- low-density a-InGaZnO4 (ρ = 4.75 g/cm³), Zn atom (neighbours O at 1.84, 1.90 and 1.93 Å; H at 1.74 Å; nearest metal Ga at 2.91 Å; 1.74 Å from the defect) at interstitial H (charge 0; as H on metal; nearest metals Zn at 1.7 Å, In at 2.6 Å, In at 2.8 Å, In at 3.0 Å and Ga at 3.2 Å): HSE06 on r²SCAN geometries (remark: a learned potential made the glass; the structure isn't a minimum in HSE06; the isotropic part lacks core polarization; this form is never the stable one in HSE06) isotropic ⁶⁷Zn hyperfine coupling constant -51.7 MHz, principal ⁶⁷Zn hyperfine coupling constant of smallest magnitude -26.1 MHz, principal ⁶⁷Zn hyperfine coupling constant of intermediate magnitude -61.0 MHz, ⁶⁷Zn hyperfine principal value (largest in magnitude) -67.9 MHz